Simulation summary

Compound & Space group & System & Method & Result \\
\hline
Li$_{7}$Lu$_{2}$Ir$_{3}$ & P4/mmm & wavelength: 633, thickness: 10 & DFT (PBEsol) & mean absorption cross section per unit volume of a small sphere in water at wavelengths from 400 to 700 nm 34.4 μm² per μm³; mean absorption cross section per unit volume of a small sphere in water at wavelengths from 700 to 1350 nm 5.3 μm² per μm³; imaginary part of the interband dielectric function averaged over 800–2500 nm 31.6 \\
ScIr$_{2}$Al & Fm$\bar{3}$m & wavelength: 633, thickness: 10 & DFT (PBEsol) & mean absorption cross section per unit volume of a small sphere in water at wavelengths from 400 to 700 nm 15.8 μm² per μm³; mean absorption cross section per unit volume of a small sphere in water at wavelengths from 700 to 1350 nm 3.2 μm² per μm³; imaginary part of the interband dielectric function averaged over 800–2500 nm 44.6 \\
Ca$_{2}$As & I4/mmm & - & r2SCAN meta-GGA & mean absorption cross section per unit volume of a small sphere in water at wavelengths from 400 to 700 nm 5.7 μm² per μm³ \\
lithium ruthenate & C2/m & - & r2SCAN meta-GGA & mean absorption cross section per unit volume of a small sphere in water at wavelengths from 400 to 700 nm 1.3 μm² per μm³ \\